r2SCAN predicts that Ir1 Ru1 Sb5 Te1 in C2/m, monoclinic has a formation energy of -0.34 eV/atom.

vdW-DF-cx gives Pb5 Sn1 Te6 in P-3m1, trigonal a formation energy of -0.35 eV/atom.

r²SCAN+rVV10 gives Lu2 P1 Se1 in P4/mmm, tetragonal a formation energy of -1.88 eV/atom.

r2SCAN gives Cu5 Te4 in Amm2, orthorhombic a formation energy of -0.08 eV/atom.

r²SCAN+rVV10 predicts that Al1 Au3 Cu1 Ga3 Te8 in P2, monoclinic has a formation energy of -0.26 eV/atom.

PBEsol gives Cu5 Li2 S5 in C2, monoclinic a formation energy of -0.49 eV/atom.

r²SCAN+rVV10 gives Ge3 In1 Li1 in I-4, tetragonal a formation energy of -0.12 eV/atom.

vdW-DF-cx gives Pa2 Te3 Th1 in Cmcm, orthorhombic a formation energy of -0.72 eV/atom.

r²SCAN+rVV10 predicts that Mg2 S3 Sc1 in P-3m1, trigonal has a formation energy of -1.79 eV/atom.

PBEsol gives Cd1 O4 Pt3 in Pm-3n, cubic a formation energy of -0.51 eV/atom.

r2SCAN predicts that As1 Sc3 Se1 in P2<sub>1</sub>/m, monoclinic has a formation energy of -1.34 eV/atom.

r²SCANh gives O6 Sc4 Sr1 in Cmcm, orthorhombic a formation energy of -3.43 eV/atom.

r2SCAN predicts that Ge1 Ir3 Sn2 in P-62m, hexagonal has a formation energy of -0.25 eV/atom.

HSE06 predicts that ordered Hf<sub>0.875</sub>Ti<sub>0.125</sub>O<sub>2</sub> in P-1, triclinic has a formation energy of -3.56 eV/atom.

r²SCAN+rVV10 predicts that ordered FeTe<sub>1.5</sub>Se<sub>0.5</sub> in Pm, monoclinic has a formation energy of -0.13 eV/atom.

r2SCAN gives Sc2Ir5Ge in Pbam a formation energy of -0.77 eV/atom.